* Co (P63/mmc), kink in the close-packed steps (A and B in turn) on the (0001) surface, unreconstructed, from the vicinal (-1 3 -2 18) surface with kinks 6.1 Å apart and terraces 7.7 Å wide, mean of the A and B steps, mean over the Co atoms with 7 neighbours within 2.92 Å: DFT (PBEsol) outward displacement from the bulk site (normal to the vicinal surface) -0.12 Å, mean change in its bond lengths from the bulk -2.1 %, centre of its occupied d states (relative to the Fermi level) -2.00 eV, atomic magnetic moment 1.80 μB
* adsorbed GeH4 on a bare β-Si3N4 (0001) surface, adsorbed without dissociation, 0.67/nm²: r2SCAN+rVV10 (remark: not checked against measurements; the surface is metastable, as it has a lower form; at best metastable, as a reacted form is lower in r2SCAN+rVV10) adsorption energy (negative if bound) -0.99 eV